First-principles data

* reaction Ni(iPr-amd)* → Ni* + iPr-amd* on Al-terminated Ni2Al3(10-11), iPr-amd: N,N'-diisopropylacetamidinate: rev-vdW-DF2 TS Ni···N distance (bond cleavage) 4.30 Å, abs(ν_imag) at the TS, rigid slab 69 cm^-1, q_Bader(ads) at the TS -2.86 e, zero-point energy correction to the forward activation energy -0.05 eV
* the reaction Ni(iPr-dad)2* → Ni(iPr-dad)* + iPr-dad* on Ni/Si-terminated NiSi(111) precovered with 3.9 CH3 per nm², 1.54 nm² cell, iPr-dad: 1,4-diisopropyl-1,4-diazabutadiene: rev-vdW-DF2 (remark: DFT didn't follow the whole path) TS Ni···N distance (bond cleavage) 2.83 Å, abs(ν_imag) at the TS, rigid slab 17 cm^-1, q_Bader(ads) at the TS -0.66 e, zero-point energy correction to the forward activation energy -0.07 eV